formula & method & remark & result \\
\hline
amorphous (Al2O3)0.648(Y2O3)0.257(SrO)0.095 & r2SCAN+rVV10 & a learned potential made the glass & density 3.871 g/cm³; Young's modulus 125.832 GPa; mean coordination of the cations 5.138; mean bond length 2.028 Å; formation energy -3.413 eV/atom \\
amorphous (SnO2)0.79(SiO2)0.13(ZnO)0.08 & r2SCAN+rVV10 & a learned potential made the glass & density 5.906 g/cm³; Young's modulus 105.941 GPa; mean coordination of the cations 5.532; mean bond length 2.024 Å; formation energy -1.859 eV/atom \\
amorphous Fe71Si5B24 (at.%) & DFT-r2SCAN & a learned potential made the glass & density 7.085 g/cm³; mean coordination 12; mean bond length 2.437 Å; formation energy -0.026 eV/atom \\
amorphous Co58Ni20W7P15 (at.%) & DFT-r2SCAN & a learned potential made the glass & density 9.424 g/cm³; mean coordination 12.127; mean bond length 2.496 Å; formation energy -0.034 eV/atom \\
amorphous Fe52Co23Mo7B18 (at.%) & DFT-r2SCAN & a learned potential made the glass & density 7.869 g/cm³; mean coordination 12.245; mean bond length 2.493 Å; formation energy 0.055 eV/atom \\
amorphous (Al2O3)0.486(B2O3)0.239(Na2O)0.11(SiO2)0.165 & r2SCAN+rVV10 & a learned potential made the glass & density 2.566 g/cm³; Young's modulus 78.014 GPa; mean coordination of the cations 4.153; mean bond length 1.811 Å; formation energy -2.933 eV/atom \\
amorphous (ZrO2)0.64(PbO)0.36 & r2SCAN+rVV10 & a learned potential made the glass & density 6.446 g/cm³; Young's modulus 70.575 GPa; mean coordination of the cations 5.693; mean bond length 2.216 Å; formation energy -2.965 eV/atom \\
amorphous La56Si44 oxynitride with 27% N & a learned potential & - & density 5.036 g/cm³; number density 67.175 atoms/nm³; mean coordination of the cations 5.757 \\
amorphous (HfO2)0.561(La2O3)0.187(Al2O3)0.173(Ta2O5)0.079 & r2SCAN+rVV10 & a learned potential made the glass & density 7.21 g/cm³ \\
amorphous Ga22Te21Se27S30 (at.%) & r2SCAN+rVV10 & a learned potential made the glass & density 4.32 g/cm³ \\
amorphous Si0.62Ca0.38O1.138N0.321 & r2SCAN+rVV10 & a learned potential made the glass & density 2.757 g/cm³; Young's modulus 89.263 GPa; mean coordination of the cations 4.779; mean bond length 2.023 Å; formation energy -2.717 eV/atom \\
amorphous Al0.71Ca0.29O0.75N0.404 & r2SCAN+rVV10 & a learned potential made the glass & density 2.982 g/cm³; Young's modulus 124.008 GPa; mean coordination of the cations 4.560; mean bond length 2.044 Å; formation energy -2.537 eV/atom \\